Calculated properties

With r2SCAN, we obtain for CHf2N3Zr2 (space group #8) ((4,4) superlattice) a density of states N(E) averaged over approximately EF ± 0.4 eV of 0.265 states/eV per atom.
Calculations on a two-dimensional crystal of SbScSeTe2 (180°-twisted bilayer, Te-on-Se stacking) with vdW-DF2 (remark: doubtful: the smearing may have much effect on the result) yield a conduction band minimum below the vacuum level of 5.68 eV.
Calculations on ordered InP0.5As0.5 (space group #115) with r2SCAN yield a cell volume per atom of 27.1 A^3/atom.
With LDA, we obtain for a two-dimensional crystal of S2W a formation enthalpy of -1.01 eV per atom.